A neutral magnesium vacancy (V_Mg) (6-fold site) in Mg3ZnSn2O8 (space group Imm2) (28-atom cell) was studied in CAM-B3LYP (remark: doubtful), where its computed widest gap near the Fermi level equals 4.465 eV. Within HISS+SOC, ThNiAl(10-10) surface (space group P-62m) (6.0 Å film) (remark: doubtful: it includes the strain energy of another functional's geometry) is found to have a surface energy of 1.66 J/m2. Within AM05, a tungsten-on-hafnium substitution (W_Hf) in Sc3HfPd4 (space group R-3m) (1 in 4) is found to have a density of states within about 0.4 eV of the Fermi level of 0.804 states/eV per atom. A rhodium-on-iridium substitution (Rh_Ir) in Ca4IrO6 (space group R-3c) (1 in 4) was studied in r2SCAN meta-GGA, where its net spin moment of the cell equals 4 μB and its largest spin moment on one atom equals 0.688 μB. Au2Cl3F (space group C2) was studied in HSE06+D3(BJ), where its computed band gap equals 0.52 eV. Within DFT-LDA, CdGeO3 perovskite (space group Pnma) (remark: doubtful: it includes the strain energy of another functional's geometry) is found to have a formation energy of -1.73 eV/atom. Within r²SCAN+SOC, Ta5Ru(110) surface (space group P4/mmm) (4.5 Å film) (remark: doubtful: it includes the strain energy of another functional's geometry) is found to have a surface energy of 2.76 J/m2. CoAu5 (space group P4/mmm) was studied in HSE12s, where its density of states within about 0.2 eV of the Fermi level equals 0.241 states/eV per atom, its spin polarisation near the Fermi level equals -14.25 % and its largest spin moment on one atom equals 2.553 μB. Within HSE06 hybrid DFT, Al substituting for Ga in La3Ga4Cl (space group I4/mcm) (1 in 16) is found to have a density of states within about 0.4 eV of the Fermi level of 0.280 states/eV per atom. Within HSE06 hybrid DFT, a neutral oxygen vacancy (V_O) (2-fold site) in MgC2O4 (space group P2_1/c) (28-atom cell) is found to have a computed gap between filled and empty levels of 3.418 eV. Within WC, a neutral Zr vacancy (14-fold site) in Zr3InC (space group C2/m) (30-atom cell) is found to have a density of states within about 0.4 eV of the Fermi level of 0.639 states/eV per atom. Within MACE-MPA-0 (machine-learned potential), an iron-on-nickel substitution (Fe_Ni) in Zr3CoNiSi3 (space group Amm2) (1 in 6) is found to have a substitution energy of 0.42 eV. Within r2SCAN meta-GGA, the (10-10) surface of La6RhCo2 (space group P-31m) (12.1 Å film) is found to have a work function of 2.73 eV. Within HISS, Fe2Co3Ge(10-10) surface (space group P-3m1) (13.8 Å film) is found to have a magnetic moment of 1.86 μB/atom. La4N2O(11-20) surface (space group R-3m) (5.4 Å film) was studied in r2SCAN meta-GGA, where its mean distance to the nearest neighbour equals 2.258 Å, its distance between the film's outermost nuclei equals 5.452 Å and its shortest distance between two atoms equals 2.078 Å. Sb substituting for Ti in Hf2TiSiO8 (space group I-4m2) (1 in 4) was studied in HSE06 hybrid DFT (remark: doubtful: it includes the strain energy of another functional's geometry), where its substitution energy equals 8.13 eV. Within r2SCAN meta-GGA, a neutral H interstitial in La2Pd4InSi3 (space group P-4m2) (30-atom cell, from the pure elements) is found to have a formation energy of 0.22 eV. Within HSE06 hybrid DFT, a magnesium-on-bismuth substitution (Mg_Bi) (site 2 of 4) in SrLa2Bi9 (space group P4/mmm) (1 in 18) is found to have a substitution energy of -0.17 eV. A zinc-on-gallium substitution (Zn_Ga) in In3GaBi4 (space group P-43m) (1 in 4) was studied in r²SCAN+SOC, where its substitution energy equals 0.02 eV. A neutral gallium vacancy (V_Ga) (site 2 of 4) in In2Ga2SSe3 (space group P3m1) (48-atom cell, from the pure elements) was studied in HSE06+D3(BJ) (remark: doubtful: it includes the strain energy of another functional's geometry), where its formation energy equals 2.94 eV. CoTeO3 (space group Pnma) was studied in N12 (remark: not the ground state), where its largest spin moment on one atom equals 2.507 μB. The (110) surface of Sr2CaBN3 (space group P4/mmm) (5.2 Å film) was studied in HSE06 hybrid DFT, where its ionization potential equals 3.24 eV. Within r2SCAN meta-GGA, a hafnium-on-zirconium substitution (Hf_Zr) in ZrTa3C4 (space group Pmmm) (1 in 4) is found to have a lattice constant a of 3.187 Å, a lattice constant b of 4.512 Å, a lattice constant c of 6.396 Å, a mean distance from the doped site to its 6 nearest neighbours of 2.268 Å and a change in volume per atom of -0.269 %. Within DFT (PBEsol), a (100) film of Y2Pd2In (about 8 Å thick, with Pt for the outermost Pd) is found to have a mean distance to the nearest neighbour of 2.830 Å, a height between the outermost atoms of 6.199 Å and a distance from a replaced site to the nearest atom of the rest of the film of 2.822 Å.